| compound | space group | system | method | shear modulus μ [GPa] | Young's modulus of elasticity [GPa] | experimental value |
|---|---|---|---|---|---|---|
| gallium orthotantalate | I41/a, tetragonal | - | PBEsol | 89.1 | 239 | - |
| Os2MnO6 | P-31m, trigonal | - | r2SCAN+U | 72 | 181 | - |
| RePaN3 | Pnma, orthorhombic | - | r2SCAN | 100 | 268 | - |
| LuCr2Ga4 | I4/mmm | - | PBEsol | 77 | 196 | - |
| Cd9Br16 | R-3, rhombohedral | - | r2SCAN+rVV10 | 9 | 25 | - |
| RuFe3Sr2Si4 | P1, triclinic | - | r2SCAN | 60 | 145 | - |
| beryllium phosphorus nitride | I-4, tetragonal | - | r2SCAN | 145 | 347 | - |
| MoCuCsS4 | I-4, tetragonal | - | r2SCAN | 11 | 28 | - |
| PO2 | R3m, rhombohedral | - | r2SCAN+rVV10 | 32.1 | 80.4 | - |
| ferrous orthotitanate | P2/c, monoclinic | - | r2SCAN+U | 46 | 123 | - |
| BiAlCdSe | P3m1, trigonal | - | r2SCAN+D4 | 20 | 53 | - |
| Fe3H | I-4m2, tetragonal | - | r2SCAN | 57 | 154 | - |
| (C6H16O3N2)Cl2·H2O | P1 | - | r2SCAN+rVV10 | 8 | 21 | - |
| Mg2BeSi3N6 | Pna21 | - | r2SCAN | 127 | 314 | - |
| NbC | P63/mmc | no spin | r2SCAN | 193 | 479 | NbC (B1, Fm-3m): shear modulus 188 GPa (300 K); NbC (Fm-3m): Young's modulus 580 GPa |
| V2OS2 | I4/mmm, tetragonal | - | r2SCAN+D4 | 40 | 95 | - |
| VTi3Li2N6 | Pm, monoclinic | - | r2SCAN | 78 | 198 | - |
| Li5BO4 | Pbca, orthorhombic | - | r2SCAN | 65 | 159 | - |
| HfSr2S4 | P21/c, monoclinic | - | r2SCAN+rVV10 | 21 | 56 | - |
| FeLiSe2 | I-42d, tetragonal | - | r2SCAN+rVV10 | 13 | 35 | - |
| CuKS | Cmcm, orthorhombic | - | r2SCAN+rVV10 | 11 | 28 | - |
| Mo2TiN4 | Pnnm, orthorhombic | - | r2SCAN | 188 | 457 | - |
| TaAg2SbO6 | C2/m, monoclinic | - | r2SCAN | 28 | 74 | - |
| CaMg4Te5 | I-4 | - | r2SCAN+rVV10 | 10 | 27 | - |